First-principles data

Q: What does GGA-PBE give for Cr<sub>4</sub>Ga<sub>13</sub>Si<sub>4</sub> in F-43m, No. 216?
A: The calculated band gap on the k-point mesh, which may exceed the true gap (0 if below 0.1 eV) is 0.00 eV.

Q: What does GGA-PBE give for YCo3Ga2 in P6/mmm?
A: The calculated band gap on the k-point mesh, which may exceed the true gap (0 if below 0.1 eV) is 0.00 eV.

Task: estimate the PBE+U result for Li<sub>2</sub>NbNi<sub>3</sub>O<sub>8</sub> in P6<sub>3</sub>mc, No. 186.
Answer: calculated band gap on the k-point mesh, which may exceed the true gap (0 if below 0.1 eV) 0.00 eV

Task: estimate the GGA-PBE result for Dy<sub>2</sub>Ni<sub>7</sub>Ti<sub>3</sub> in P-3m1, No. 164 (remark: 4f levels left out).
Answer: calculated band gap on the k-point mesh, which may exceed the true gap (0 if below 0.1 eV) 0.00 eV

Q: What does GGA-PBE give for Au<sub>3</sub>Cr<sub>2</sub>Pb<sub>10</sub>Tl in C2, No. 5?
A: The calculated band gap on the k-point mesh, which may exceed the true gap (0 if below 0.1 eV) is 0.00 eV.

Q: What does GGA-PBE give for Nb7Mn6B8 in P6/m?
A: The calculated band gap on the k-point mesh, which may exceed the true gap (0 if below 0.1 eV) is 0.00 eV.

Task: estimate the r2SCAN meta-GGA result for Co<sub>2</sub>Cs<sub>6</sub>O<sub>5</sub> in P4<sub>2</sub>/mnm, No. 136.
Answer: calculated band gap on the k-point mesh, which may exceed the true gap (0 if below 0.1 eV) 1.31 eV

Q: What does GGA-PBE give for Mn3Pd5Sn2 in R-3m?
A: The calculated band gap on the k-point mesh, which may exceed the true gap (0 if below 0.1 eV) is 0.00 eV.

Task: estimate the PBE+U result for CoTeO4 in P21/c.
Answer: calculated band gap on the k-point mesh, which may exceed the true gap (0 if below 0.1 eV) 0.47 eV

Q: What does PBE+U give for Cu<sub>3</sub>Eu<sub>2</sub>Si<sub>5</sub> in Ibam, No. 72?
A: The calculated band gap on the k-point mesh, which may exceed the true gap (0 if below 0.1 eV) is 0.00 eV.

Task: estimate the PBE+U result for Ca<sub>3</sub>NiO<sub>6</sub>Rh in R-3c, No. 167.
Answer: calculated band gap on the k-point mesh, which may exceed the true gap (0 if below 0.1 eV) 0.00 eV

Task: estimate the r2SCAN meta-GGA result for Cu6CrMn2F18 in P-3m1.
Answer: calculated band gap on the k-point mesh, which may exceed the true gap (0 if below 0.1 eV) 0.00 eV

Q: What does GGA-PBE give for FeReZr in Amm2, No. 38?
A: The calculated band gap on the k-point mesh, which may exceed the true gap (0 if below 0.1 eV) is 0.00 eV.

Q: What does r2SCAN meta-GGA give for Y2Fe2O5 in Pbam?
A: The calculated band gap on the k-point mesh, which may exceed the true gap (0 if below 0.1 eV) is 0.74 eV.

Q: What does GGA-PBE give for DyFe₆Ga₆ in Immm (remark: 4f levels left out)?
A: The calculated band gap on the k-point mesh, which may exceed the true gap (0 if below 0.1 eV) is 0.00 eV.

Task: estimate the r2SCAN meta-GGA result for CoO<sub>8</sub>Sb<sub>2</sub>Zn<sub>2</sub> in C2/c, No. 15.
Answer: calculated band gap on the k-point mesh, which may exceed the true gap (0 if below 0.1 eV) 0.00 eV

Q: What does PBE+U give for Eu<sub>2</sub>OsRe<sub>3</sub> in P6<sub>3</sub>/mmc, No. 194?
A: The calculated band gap on the k-point mesh, which may exceed the true gap (0 if below 0.1 eV) is 0.00 eV.

Task: estimate the r2SCAN meta-GGA result for Li2V3O7 in Fmmm.
Answer: calculated band gap on the k-point mesh, which may exceed the true gap (0 if below 0.1 eV) 0.00 eV

Task: estimate the GGA-PBE result for B<sub>2</sub>Cr<sub>2</sub>Ru in Cmcm, No. 63.
Answer: calculated band gap on the k-point mesh, which may exceed the true gap (0 if below 0.1 eV) 0.00 eV

Q: What does r2SCAN meta-GGA give for Cs<sub>2</sub>F<sub>6</sub>KNi in Fm-3m, No. 225?
A: The calculated band gap on the k-point mesh, which may exceed the true gap (0 if below 0.1 eV) is 1.11 eV.

Task: estimate the PBE+U result for Ca<sub>2</sub>O<sub>6</sub>Tl<sub>3</sub>V in Fddd, No. 70.
Answer: calculated band gap on the k-point mesh, which may exceed the true gap (0 if below 0.1 eV) 1.67 eV

Task: estimate the r2SCAN meta-GGA result for CsFe<sub>2</sub>K<sub>2</sub>O<sub>4</sub> in Cmcm, No. 63.
Answer: calculated band gap on the k-point mesh, which may exceed the true gap (0 if below 0.1 eV) 0.67 eV

Q: What does PBE+U give for Ag<sub>5</sub>HgO<sub>6</sub>V in P-31c, No. 163?
A: The calculated band gap on the k-point mesh, which may exceed the true gap (0 if below 0.1 eV) is 0.29 eV.

Task: estimate the GGA-PBE result for Co<sub>3</sub>Si<sub>5</sub>Y<sub>2</sub> in C2/c, No. 15.
Answer: calculated band gap on the k-point mesh, which may exceed the true gap (0 if below 0.1 eV) 0.00 eV

Q: What does r2SCAN meta-GGA give for CrErO<sub>6</sub>Ta in C2, No. 5 (remark: 4f levels left out)?
A: The calculated band gap on the k-point mesh, which may exceed the true gap (0 if below 0.1 eV) is 0.38 eV.

Task: estimate the PBE+U result for Tb3Eu2In3 in P63/mcm (remark: 4f levels left out).
Answer: calculated band gap on the k-point mesh, which may exceed the true gap (0 if below 0.1 eV) 0.00 eV

Q: What does GGA-PBE give for AlB<sub>2</sub>Mn<sub>3</sub> in P6<sub>3</sub>/mmc, No. 194?
A: The calculated band gap on the k-point mesh, which may exceed the true gap (0 if below 0.1 eV) is 0.00 eV.

Task: estimate the r2SCAN meta-GGA result for BaCr<sub>3</sub>O<sub>9</sub>Sr<sub>2</sub> in P1, No. 1.
Answer: calculated band gap on the k-point mesh, which may exceed the true gap (0 if below 0.1 eV) 0.15 eV

Q: What does GGA-PBE give for Ge<sub>11</sub>MgV<sub>4</sub> in P4mm, No. 99?
A: The calculated band gap on the k-point mesh, which may exceed the true gap (0 if below 0.1 eV) is 0.00 eV.

Task: estimate the PBE+U result for Ba<sub>2</sub>Mn<sub>3</sub>O<sub>7</sub>Sr in Pmmm, No. 47.
Answer: calculated band gap on the k-point mesh, which may exceed the true gap (0 if below 0.1 eV) 0.00 eV

Task: estimate the GGA-PBE result for As<sub>2</sub>K<sub>2</sub>Ni in Cmcm, No. 63.
Answer: calculated band gap on the k-point mesh, which may exceed the true gap (0 if below 0.1 eV) 0.29 eV

Q: What does PBE+U give for NaCuMnO2 in Pnma?
A: The calculated band gap on the k-point mesh, which may exceed the true gap (0 if below 0.1 eV) is 0.00 eV.